BaPdO₃ (space group P6₃/mmc); MACE-MPA-0 (machine-learned potential); mean atomic volume 15.4 Å³/atom
LaYIr₂Zn (space group Pmmn); r2SCAN meta-GGA; mean atomic volume 21.0 Å³/atom